Task: estimate the LAK on r2SCAN geometries result for Ga-site-doped GaN (P63mc, [Sc]/([Sc]+[Ga]) = 6.25%, N_Sc = 2.7×10²¹ cm⁻³) (neutral dopants in a periodic supercell, undoped r2SCAN lattice parameters, without SOC) (remark: not checked against measurements).
Answer: mean E − E_VBM of the Sc d level in the CB 5.42 eV, offset from the valence band maximum to the low-energy edge of the scandium d resonance in the conduction band 4.82 eV, top of the Sc d states in the conduction band, measured from the valence band maximum 6.54 eV, fractional occupation of the Sc d level in the conduction band 0.0 % and dopant (Sc) contribution to the Sc d level within the conduction band (CB) 54 %